Computed values

[DFT (r2SCAN)] tetragonal Ti2Ge (I4/mmm): density of states within about 0.2 eV of the Fermi energy = 0.943 states/eV per atom
[hybrid DFT (HSE06)] Y4PSe2S (P2/m), Cl substituting for S, 1 in 4: energy of substitution = 1.96 eV
[PET-MAD-S 1.6 (machine-learned potential)] Nb2WSe4S2 (Cm) (remark: doubtful: it includes the strain energy of another functional's geometry): energy relative to the composition-weighted average of Nb2WSe6 and Nb2WS6 in their C2/m forms = -2.148 meV per atom
[r²SCAN+rVV10] monoclinic NiCuSrF6 (C2), neutral fluorine vacancy defect (site 3 of 3), calculated in a cell of 27 atoms: total magnetization of the cell = 8 Bohr magnetons, highest spin moment of any atom = 1.756 Bohr magnetons
[DFT (PBEsol)] monoclinic V2MgP2O10 (C2/m), chromium-for-vanadium substitution, 1-in-6 replacement: total magnetization of the cell = 7 Bohr magnetons, highest spin moment of any atom = 1.658 Bohr magnetons
[hybrid DFT (HSE06)] orthorhombic Rh3Sr2Sb4 (001) surface (Fmmm), 6.6 Å thick layer (remark: doubtful: it includes the strain energy of another functional's geometry): surface energy = 0.29 J/m²
[hybrid DFT (HSE06)] tetragonal AlCu2Sc3 (P4/mmm), neutral scandium vacancy defect (8-fold site), calculated in a cell of 24 atoms: density of states within about 0.4 eV of the Fermi energy = 0.497 states/eV per atom
[hybrid DFT (HSE06)] Cu2ZrS3 (C2/m), (100) surface, 9.1 Å film: mean NN distance = 2.283 Å, film thickness measured between the outermost atomic centers = 7.121 Å, minimum interatomic distance = 2.222 Å
[DFT (r2SCAN)] Sn2NbHfS8, neutral sulfur vacancy defect (site 5 of 8) in a sheet, calculated in a cell of 36 atoms: out-of-plane distance between the outermost atoms = 3.284 Å, average nearest-neighbor outward relaxation at the defect site = 0.366 Å, maximum change in position of a host atom = 0.408 Å
[SOGGA] tetragonal CoTa2 (I4/mcm), nickel-for-tantalum substitution, 1-in-16 replacement (remark: doubtful: it includes the strain energy of another functional's geometry): energy of substitution = 0.68 eV
[PBEsol+DMFT] MnSnS4 (P2/m): largest lasting magnetic moment of any d shell in the paramagnetic regime = 3.098 Bohr magnetons, largest instantaneous d-shell magnetic moment = 3.343 Bohr magnetons
[DFT (LDA)] tetragonal Pb5Se4Te (100) surface (I4/mmm), 8.7 Å thick layer: ionization potential = 4.88 eV
[DFT (r2SCAN)] trigonal W2NiCoP4 (P-3m1): length of lattice vector a = 3.310 Å, unit cell dimension c = 11.15 Å
[PET-OMat-S (machine-learned potential)] hexagonal AlCuTi (11-20) surface (P-6m2), 8.4 Å thick layer: surface energy = 1.73 J/m²
[DFT (r2SCAN)] GaFe3N4 (P-43m): theoretical density = 6.113 g/cc, mean NN distance = 1.853 Å, length of lattice vector a = 4.303 Å, mean separation ⟨d⟩ between gallium and its 4 closest neighbors = 1.929 Å, mean separation ⟨d⟩ between iron and its 4 closest neighbors = 1.842 Å
[DFT (r2SCAN)] cubic IrV7 (Im-3m): V/N = 13.2 Å³/atom
[AM05] monoclinic Al4NiSc (110) surface (P2_1/m), 3.8 Å thick layer: WF = 3.80 eV
[PBEsol+D3(BJ)] rhombohedral InSe, aluminum-for-indium substitution (site 2 of 2), x_Al = 12.5%: calculated max. energy gap near E_F = 0.506 eV, calculated highest occupied to lowest unoccupied eigenvalue gap = 0.506 eV; vs experiment: undoped InSe (rhombohedral, R3m): band gap = 1.32 eV (indirect)
[DFT (r2SCAN)] monoclinic Al6PAs4Sb (Pm): length of lattice vector a = 7.012 Å, b-axis lattice constant = 4.050 Å, unit cell dimension c = 9.919 Å
[DFT (PBEsol)] hexagonal Co3Si (P6_3/mmc), indium-for-cobalt substitution, 1-in-18 replacement: density of states within about 0.4 eV of the Fermi energy = 1.326 states/eV per atom
[TASK] GeP, sheet: EA = 4.06 eV
[DFT (r2SCAN)] trigonal Nb2Ba3LiO9 (P-3m1), neutral oxygen vacancy defect (next to 2 Nb), pure-element reservoirs, 45-atom supercell: E_f = -0.42 eV
[MS1] trigonal Mo2WO8 (P-3m1) (remark: doubtful: it includes the strain energy of another functional's geometry): formation energy per atom = -1.95 eV atom⁻¹
[hybrid DFT (HSE06)] monoclinic TaHfZr2C2N2 (C2/m) (remark: doubtful: it includes the strain energy of another functional's geometry): formation energy per atom = -1.35 eV atom⁻¹
[BLYP] ZnMg2O3, (001) film, thickness ≈ 13 Å, indexed as {100} in the underlying cubic cell: ionization potential = 4.64 eV
[hybrid DFT (HSE06)] monoclinic Al5P2As3 (100) surface (C2), 17.7 Å thick layer: ionization potential = 5.36 eV
[DFT (r2SCAN)] orthorhombic LaPS (Pnma), silicon-for-phosphorus substitution, 1-in-8 replacement (remark: doubtful: the moment doesn't fit the electron count, so bands are partly filled on this k-mesh): total magnetization of the cell = 0.875 Bohr magnetons, highest spin moment of any atom = 0.150 Bohr magnetons
[r²SCAN+SOC] trigonal Rh2LaP2 (P3_221), neutral rhodium on the phosphorus site, pure-element reservoirs, 30-atom supercell (remark: doubtful: it includes the strain energy of another functional's geometry): E_f = 2.20 eV
[MACE-MPA-0+D3(BJ) (machine-learned potential)] hexagonal MoW3Se8 (P-6m2), sulfur-for-selenium substitution (site 4 of 4), 1-in-24 replacement: energy of substitution = -0.45 eV
[hybrid DFT (HSE06)] trigonal MoTaAs2 (P-3m1): calculated E_gap = 0.00 eV
[DFT (LDA)] Sc2SbBi (P63/mmc) (remark: doubtful): density of states within about 0.4 eV of the Fermi energy = 0.286 states/eV per atom
[DFT (r2SCAN)] YScSn (P4/nmm): density of states within about 0.4 eV of the Fermi energy = 0.845 states/eV per atom